First-principles data

Q: What does DFT-r2SCAN give for amorphous Zr66Pd21N13 (at.%) (remark: a learned potential made the glass; this method failed its lab check)?
A: The total thermal conductivity (100 K) is 1.69 W/(m K), the total thermal conductivity (150 K) is 2.38 W/(m K), the total thermal conductivity (200 K) is 3.04 W/(m K), the total thermal conductivity (250 K) is 3.69 W/(m K), the total thermal conductivity (400 K) is 5.62 W/(m K) and the total thermal conductivity (500 K) is 6.91 W/(m K).

Q: What does DFT-r2SCAN give for amorphous Zr67La14B19 (at.%) (remark: a learned potential made the glass; this method failed its lab check)?
A: The total thermal conductivity (100 K) is 1.78 W/(m K), the total thermal conductivity (150 K) is 2.53 W/(m K), the total thermal conductivity (200 K) is 3.26 W/(m K), the total thermal conductivity (250 K) is 3.99 W/(m K), the total thermal conductivity (400 K) is 6.20 W/(m K) and the total thermal conductivity (500 K) is 7.71 W/(m K).